Q: What does DFT (r2SCAN) give for Mg2PdO4 (Cmmm)?
A: The mass density is 4.82 g/cm^3, the decomposition energy (negative if stable) is -16 meV/atom and the cohesive energy (E_coh) is 4.65 eV/atom.

Task: estimate the r²SCAN+rVV10 result for InSbSe (Pm).
Answer: lattice thermal conductivity along the most conductive direction at room temperature (BTE, r2SCAN) 7.03 W m⁻¹ K⁻¹

Q: What does r²SCAN+rVV10 give for SnPrNaSeS2 (P3m1)?
A: The mass density is 4.54 g/cm^3.

Q: What does DFT (r2SCAN) give for CoNpC2 (P4/nmm)?
A: The E_form is -0.14 eV/atom.